DFT results

Crystal & Space group & System & Theory & Remark & Result \\
\hline
Sn2CdMgF12 & I4/mmm & - & DFT-r2SCAN & - & V/N 18 Å³/atom \\
BiCuS2 (11-20) & R-3m & 10.4 Å thick & r2SCAN+rVV10 & doubtful: it includes the strain energy of another functional's geometry & surface formation energy 0.5 J m-2 \\
Zn3Cd2Se2Te3 & Cm & - & HLE16 & - & reciprocal of the direction-averaged inverse hole effective mass 0.381 m_0 \\
Sc5CoAg4 & P4/mmm & (110) surface, 6.9 Å film & DFT (LDA) & doubtful: it includes the strain energy of another functional's geometry & surface formation energy 1.5 J m-2 \\
SrCaAg & C2/m & - & DFT-PBEsol & - & electronic DOS in a window of about ±0.2 eV centered on the Fermi energy 0.710 states/eV per atom; GH 11.10 GPa; modulus of elasticity (Hill average) 28.82 GPa; Voigt-Reuss-Hill Poisson ratio ν_VRH 0.298; isotropic aggregate VP 3.151 km s⁻¹; aggregate shear-wave velocity VS 1.690 km s⁻¹ \\
Al3In2P2As3 & Cm & Si_P defect (next to 4 Al), site fraction 1/6 & LAK & doubtful: it includes the strain energy of another functional's geometry & substitutional energy 2.4 eV \\
SnPtSe (1 0 0) & Pca2_1 & 12.5 Å thick & mBEEF & - & work function 4.9 eV \\
Zr4NbGa3 & I4/mcm & (101) surface, 11.7 Å film & DFT-HSE06 & doubtful: it includes the strain energy of another functional's geometry & surface formation energy 1.9 J m-2 \\
RhLa6Sb2 & P31m & Sn_Sb defect, site fraction 1/6 & DFT-r2SCAN & - & electronic DOS in a window of about ±0.4 eV centered on the Fermi energy 1.123 states/eV per atom \\
CuNb2C & P6_3/mmc & - & DFT-r2SCAN & - & formation enthalpy -0.3 eV atom⁻¹ \\
YB4 (1 0 1) & P4/mbm & 5.2 Å thick & DFT-r2SCAN & - & electronic DOS in a window of about ±0.2 eV centered on the Fermi energy 0.283 states/eV per atom \\
ZnP2O4H4 & Pmma & neutral H vacancy (site 1 of 2), 44-atom cell & optB88-vdW & - & net spin magnetic moment per cell 1 Bohr magnetons; largest single-site spin moment (m_max) 0.518 Bohr magnetons \\
MnV2Ti2 (1 0 1) & I4/mmm & 11.8 Å thick & DFT (LDA) & doubtful: it includes the strain energy of another functional's geometry & surface formation energy 2.7 J m-2 \\
TaYN2O (1 1 0) & Pmc2_1 & 12.5 Å thick & DFT-HSE06 & - & E_vac − E_VBM 6.5 eV \\
ZrLaGe & P4/nmm & neutral Zr_La defect, calculated in a cell of 24 atoms & DFT-r2SCAN & - & maximum change in position of a host atom 0.131 Å \\
GaLa3O & R-3m & N_O defect, site fraction 1/7 & DFT (LDA) & - & electronic DOS in a window of about ±0.4 eV centered on the Fermi energy 0.582 states/eV per atom \\
Sr2ZrO4 & Pbam & - & DFT-HSE06 & - & unit cell dimension a 6.036 Å; lattice parameter b 10.26 Å; unit cell dimension c 3.370 Å \\
epsilon-Ni3N & - & - & DFT-HSE06 & - & electronic DOS in a window of about ±0.4 eV centered on the Fermi energy 0.372 states/eV per atom \\
Cu2Ag2TiTe4 & C2 & - & DFT-PBEsol & - & strong-absorption onset (α = 10 μm⁻¹) 1.378 eV; reflectivity R(λ = 589 nm) 45.15 %; index of refraction at 589 nm 3.408; Im(ñ) at 589 nm 2.329; index of refraction at 193 nm 1.736; Im(ñ) at 193 nm 2.049 \\
ZnRhSb (1 1 0) & F-43m & 12.8 Å thick & DFT-HSE06 & - & electronic DOS in a window of about ±0.2 eV centered on the Fermi energy 0.416 states/eV per atom \\
Zn3CdS3Se & Cm & - & r2SCAN+SOC & doubtful: it includes the strain energy of another functional's geometry & formation enthalpy -0.9 eV atom⁻¹ \\
Sn2ZnY (1 0 0) & P4/nmm & 4.3 Å thick & DFT-PBEsol & - & work function 4.1 eV \\
Ba5Hf4S13 & I4/mmm & - & HISS & - & computed largest energy gap near the Fermi level 1.793 eV; computed energy of the lowest unoccupied state relative to the highest occupied state 1.793 eV \\
Ti2Co2Cu2GaAl & P-4m2 & - & BEEF-vdW & - & electronic DOS in a window of about ±0.4 eV centered on the Fermi energy 0.778 states/eV per atom \\
TlScGeCl6 & - & (11-20)-oriented film, thickness t ≈ 10 Å (ordered-cell indices), Br substitution at the outermost Cl sites & DFT-HSE06 & - & electron affinity (EA) 3.1 eV \\
MoW3S4Te4 & Cm & ultrathin sheet, 1-layer-thick film & rVV10 & - & cleaving energy 0.4 J m-2 \\
MnAg2GeTe4 & I-42m & - & SOGGA & - & electronic DOS in a window of about ±0.4 eV centered on the Fermi energy 0.335 states/eV per atom; spin polarization ratio near the Fermi energy 13.28 %; largest single-site spin moment (m_max) 3.879 Bohr magnetons \\
AuPd5Mg4 & P4/mmm & - & DFT-HSE06 & - & electronic DOS in a window of about ±0.2 eV centered on the Fermi energy 0.231 states/eV per atom \\
Sn3Hg2CdAg6S6Se6 & P1 & - & DFT-HSE06 & - & Ag2HgSnS2Se2–Ag2CdSnS2Se2 mixing energy (P1 endmembers as reference) 0.249 meV per atom \\
HgZn2O3 & Fdd2 & (010) surface, 5.1 Å film & DFT-r2SCAN & - & E_vac − E_VBM 5.9 eV \\
ZnCuPt2 & R-3m & - & optB88-vdW & - & electronic DOS in a window of about ±0.2 eV centered on the Fermi energy 0.472 states/eV per atom; mean magnitude of the group velocity on the Fermi surface 7.069 10⁵ m/s \\
MgZn7O8 & Cm & neutral O vacancy (site 3 of 6), 32-atom cell & DFT-PBEsol & - & computed largest energy gap near the Fermi level 1.664 eV; computed energy of the lowest unoccupied state relative to the highest occupied state 1.664 eV \\